RPBE//r2SCAN+rVV10 gives the ligand transfer F* + Ga(NMe2)3 → NMe2* + GaF(NMe2)2, which hands NMe2 to a top Si atom (originally bonded to 3 O and 1 F) on amorphous-phase SiO2, θ(F) = 4.1 nm⁻² (surface area of 1.45 nm² per cell) (remark: r2SCAN+rVV10 missed its lab check on barriers; a lower path may exist; one patch of a glass that a learned potential made; the saddle may be that of another motion; the surface is metastable, as it has a lower form) an activation barrier (from an intermediate) of 0.88 eV, a transition-state energy (relative to the separated reactants) of 1.27 eV and a reverse barrier (from the adsorbed state) of 0.53 eV.